Computed values

Within r2SCAN+rVV10, Na2Ca3Br6Cl2 in R-3m is found to have a V_zz(Cl) of -1.25 ×10²¹ V/m², a chlorine electric field gradient (EFG) asymmetry parameter of 0.00, a magnitude of C_Q(Cl) of 2.48 MHz and a highest nuclear quadrupole resonance frequency of chlorine of 1.24 MHz.